DFT results

compound, space group, case, method, remark, result
(0001) LaF3, -, "ligand transfer F* + AlCl(CH3)2 → CH3* + AlFCl(CH3), which hands CH3 to a top La atom (originally bonded to 9 F; already with 2 CH3 in place of as many F), 1.33 nm^2 surface supercell", r2SCAN+rVV10, not checked against measurements; the ligand ends on another atom, ΔEr from isolated reactants to desorbed products 1.02 eV; energy change on desorption of the gaseous product 2.01 eV
As at the Ga site near the In0.5Ga0.5As(110) interface with Al2O3 on top, -, "9.1 Å deep in In0.5Ga0.5As at the lower interface 2, In0.5Ga0.5As(110)/Al2O3, 4 As neighbours", HISS, one site in one model; the same calculation in HSE06 missed its lab check, "effective correlation energy U (negative for negative-U behavior), charge state +1 0.38 eV"
Si2Cl6 adsorbed on Si-terminated PtSi(011) (axes b < a < c) precovered with 15.8 Si per nm², -, 1.58 nm² cell, rev-vdW-DF2, this method missed its lab check on clean surfaces; the search may have missed a lower arrangement of the layer, "adsorption energy, with more negative values meaning stronger binding -0.60 eV; weakening of adsorption relative to the clean surface (positive if weaker) -0.09 eV"
unsupported 12-cation-layer Hf0.5Zr0.5O2 (011) slab cleaved from the antipolar Pbca phase, -, "pristine surface, alternating planes of hafnium and zirconium, indexed using lattice parameters 10.0, 5.2 and 5.1 Å", r2SCAN+rVV10, not checked against measurements; the k-mesh can miss a band edge, bulk-referenced EA on the higher-vacuum-level side of the slab 2.45 eV; bulk-based EA of the surface with the lower E_vac 2.32 eV
chlorinated m-HfO2(-111) with 2.3 on-top Cl and 6.9 bridge-site Cl per nm², -, "recoil ejection of HfCl from the surface, E_kick = 15.58 eV away from the surface along its normal, on HfCl as a whole incl. bridging ligands, single run, 6 Hf-O, 1 Hf-Cl and 1 Cl-Hf anchoring bonds, Hf 2.88 Å below the topmost atom, 1.31 nm² cell, 0 K", r2SCAN molecular dynamics, "may be off, as the trajectory didn't conserve energy well", potential energy change at 137.69 fs 9.03 eV; potential energy change at 167.68 fs 9.16 eV; potential energy change at 203.68 fs 9.83 eV; potential energy change at 236.68 fs 9.93 eV; potential energy change at 272.68 fs 9.85 eV; potential energy change at 308.68 fs 10.79 eV
Co (cobalt metal), P6_3/mmc, "cleavage fracture on a (0001) plane decorated with Ca_Co substitutional defects, 4.78 Ca atoms/nm² (1 per 4 primitive surface cells), charge-neutral supercell, cleaved between atomic layers 1.98 Å apart", DFT-PBEsol, -, maximum atomic moment m_max at a rigid cleavage opening of 2.2 Å 1.82 μ_B; largest magnetic moment on any atom after complete rigid separation 1.81 μ_B
amorphous ternary oxide containing indium and gallium in a mole ratio of 1 to 2, -, "O atom (neighbours Ga at 1.87 Å (which has 4 O), Ga at 1.89 Å (4 O), Ga at 1.93 Å (4 O); 1.67 Å from the defect) at an O vacancy (charge +2; the missing O was bonded to 1 In and 2 Ga; nearest metals Ga at 2.0 Å, Ga at 2.1 Å, In at 2.2 Å, Ga at 3.3 Å and Ga at 3.5 Å), broadening of 1 eV, energy axis shifted so the ZnO peak matches experiment", r2SCAN with half a core hole, not checked against measurements; a learned potential made the glass, σ_peak of the O K-edge absorption (single peak) 1.39 Mb
a shorted capacitor of wurtzite Al0.67Sc0.33N (0001) between Ir(111) electrodes, -, "8 cation planes thick, ordered alloy with zigzag chains of the rarer cation, fcc Ir strained to fit the film, abrupt single-domain model, polarized from bottom to top, with one N moved from the film's outermost layer into the electrode at the bottom interface, one per 55 Å², neutral cell", PBEsol with a finer k-mesh on r2SCAN+rVV10 geometries, not checked against measurements, energy cost of moving the N atom from the film into the electrode 2.57 eV
crystalline Cu(acac)2, -, "molecular crystal, sp. gr. P21/c, Z(primitive) = 2", r2SCAN+rVV10//rev-vdW-DF2, the same calculation in rev-vdW-DF2 missed its lab check on differences between like compounds; melting and decomposition are ignored, log10 vapour pressure (Pa) at 150 °C 0.3
w-aluminium nitride, -, "Zn_Al–V_N pair, N↑ − N↓ equivalent to 0 μB at q = 0 and 1 μB at q = -1", DFT-r2SCAN, such values missed their lab check, photoluminescence linewidth at 0 K for recombination of a valence-band hole with the defect in charge state -1 0.52 eV
α-SiO2 (quartz) (10-10) with 7.6 vicinal Si–OH per nm², -, "etch step (*O)2SiF2 + HCl(g) → (*O)SiClF2 + *OH (HCl breaking the Si-O back bond; once the site has reacted with 1 HF), supercell cross-section 1.31 nm²", transition-state theory on HSE06-D3(BJ)//r2SCAN+rVV10 with a ωB97M-V cluster correction, r2SCAN+rVV10 missed its lab check on barriers, "log10 reaction rate (s⁻¹ per free site, from gas, 1 Torr, 25 °C) -19.9; log10 reaction rate (s⁻¹ per free site, from gas, 1 Torr, 250 °C) -10.5; log10 reaction rate (s⁻¹ per free site, from gas, 1 Torr, 600 °C) -5.5; log10 k (k in s⁻¹, reaction from the adsorbed state, 25 °C) -15.7; log10 k (k in s⁻¹, reaction from the adsorbed state, 250 °C) -4.0; log10 k (k in s⁻¹, reaction from the adsorbed state, 600 °C) 2.3"
Ir, Fm-3m, "randomly placed Ta atoms on Ir sites, 5.8 per 100 lattice sites, atoms at rest, averaged over directions", PBEsol + Kubo-Greenwood, "spin-orbit coupling, which is left out, would probably raise it", ρ0 17.0 micro-ohm cm; ratio of residual resistivity ρ0 to defect content 2.9 μΩ cm per % of sites
antipolar orthorhombic (Pbca) Hf0.25Zr0.75O2 with Y on 12.5% of the cation sites and compensating vacancies on 3.12% of the O sites, -, "stress-free, one quasi-random Zr21Hf7Y4O62 cell", r2SCAN+rVV10, -, O effective coordination number 3.4; average length of bonds to O 2.148 Å
reaction AlH(CH3)2* → Al(CH3)2* + H* on Al-terminated θ-CuAl2(001) precovered with 2.2 dmap per nm², -, "1.83 nm² cell, dmap: 1-dimethylamino-2-propoxide", r2SCAN+rVV10//rev-vdW-DF2, "the same calculation in rev-vdW-DF2 missed its lab check on clean surfaces' barriers; the layer rearranges into a higher form than its reference, and a lower one may exist; the surface itself rearranges", "intrinsic activation energy of the surface step, from the adsorbed reactant 0.56 eV"
a CuInP2S6-type monolayer of CuGaP2S6, -, "in a form with the mobile ion in the middle plane, moved towards the other metal, on the polar form's lattice", DFT-r2SCAN, not checked against measurements, relative energy with respect to the polar structure 254.99 meV per 10-atom cell
amorphous indium gallium zinc oxide with an atomic ratio of In:Ga:Zn = 4:1:1, -, "In atom (bonded to 6 O; 2.68 Å from the defect) at interstitial H (charge -1; as a hydroxyl; nearest metals In at 2.6 Å, In at 2.6 Å, In at 2.7 Å, Ga at 3.1 Å and In at 3.1 Å)", DFT-r2SCAN, "not checked against measurements; a learned potential made the glass; metals trap two of the electrons, and in HSE06 such forms are almost never as stable as charge +1; includes a lasting rearrangement of the glass; without the cell's charged background, about 0.2 eV higher per unit of positive charge; with the core hole its sign may differ", "initial-state ΔBE(In 1s) vs. the In mean in the defect-free film -0.01 eV; In 1s binding energy shift in the initial-state approximation, relative to the same atom without the defect 0.17 eV"